{"formula": "As DB with one Al, one Ga and one In back bond near the Al2O3/As-terminated In0.5Ga0.5As(001) interface", "case": "0.8 Å into the In0.5Ga0.5As from interface 2, the lower As-terminated (001) face of In0.5Ga0.5As against Al2O3", "xc": "TASK", "remark": "one site in one model; the defect moves or rebonds away from this site; the same calculation in HSE06 failed its lab check on Si and SiC", "energy of the +1/-1 transition level relative to the valence-band edge of In0.5Ga0.5As [eV]": 0.10}